First-principles data

- HfScZnAl3 in R3m: PET-OMAD-S (machine-learned potential) ΔH_mix relative to Sc2ZnAl3 (R-3m) and Hf2ZnAl3 (R-3m) 17.10 meV/atom